Calculated properties

the reaction CH3CHCHCH2* → CH2CHCHCH2* + H* on Ru(10-11) by rev-vdW-DF2 → carbon-hydrogen distance in the activated complex (bond being broken) 1.52 Å, ν_imag of the transition state (magnitude, slab frozen) 882 1/cm, q_ads(TS), net Bader charge -0.43 e, zero-point energy correction to the forward activation energy -0.12 eV